First-principles data

Calculations on a defect pair of interstitial Cu and a substitutional Ga impurity at the Si site in alpha-quartz silicon dioxide (P3221) (charge -1, spin 1/2, about C1 symmetry, nucleus: Cu with 2 O at 1.96 to 2.29 Å and 1 Si at 2.34 Å, part of the defect and with the most spin) with r2SCAN on HSE06 geometries (remark: not checked against measurements; this charge is never the stable one) yield a ⁶³Cu quadrupole coupling constant CQ of 37.9 MHz.

Calculations on a defect pair of interstitial Cu and a substitutional Zn impurity at the Al site in α-aluminium oxide (charge +1, spin 1/2, about C1 symmetry, nucleus: Cu with 6 O at 1.95 to 2.09 Å, 1 Zn at 2.18 Å and 1 Al at 2.28 Å, part of the defect and with the most spin) with PBEsol on HSE06 geometries (remark: not checked against measurements) yield a ⁶³Cu quadrupole coupling constant CQ of 98.2 MHz.

With DFT-HSE06, we obtain for a defect pair of interstitial Cu and a substitutional Zr impurity at the Hf site in monoclinic hafnium dioxide (P21/c) (charge 0, spin 1/2, about C1 symmetry, nucleus: Cu with 3 O at 1.95 to 2.19 Å, 1 Zr at 2.55 Å and 3 Hf at 2.63 to 2.74 Å, part of the defect, 2.55 Å from the atom with the most spin) (remark: not checked against measurements; this charge is never the stable one) a ⁶³Cu quadrupole coupling constant CQ of -43.2 MHz and a quadrupolar asymmetry parameter ηQ of 0.13.

With r2SCAN on HSE06 geometries, we obtain for a defect pair of a substitutional Na impurity at the Zn site and a substitutional Cu impurity at the Zn site in wurtzite zinc(II) oxide (charge 0, spin 1, about Cs symmetry, nucleus: Cu with 4 O at 1.84 to 1.93 Å, part of the defect and with the most spin) (remark: not checked against measurements) a ⁶³Cu quadrupole coupling constant CQ of 38.9 MHz.